scalar-relativistic MP2 run on isolated neutral Ga–Ga diatomic system, energy: CM frame, scattering: classical, potential: repulsive part, state: lowest found (remark: not checked against measurements) finished: momentum-transfer cross section (at 100 eV) = 3.64 Å², momentum-transfer cross section (at 300 eV) = 2.33 Å²
DD-RSH-CAM run on PbZrO3 (space group Pbam), Ca on Zr's site finished: transition level above valence band (0/-2) = 1.04 eV, transition level below conduction band (0/-2) = 3.34 eV